GGA-PBE gives Co3SeGe2S in R3m (on the lattice of Co3SeSn2S) a net spin moment of 0.1 Bohr magnetons per atom.
GGA-PBE gives monoclinic lutetium orthotantalate in P2/c, no. 13 a ΔH_f of -3.3 eV atom⁻¹.
vdW-DF-cx predicts that CdCl2-type CoCl2 in R-3m (+0.8% uniaxial strain along [11-20]) has a net spin moment of 1.0 Bohr magnetons per atom.
DFT-LDA predicts that a 2D form of MoSeTe (both in-plane lattice constants changed by +4.8%) (remark: without LO-TO splitting) has a top zone-centre optical mode of 309 cm-1.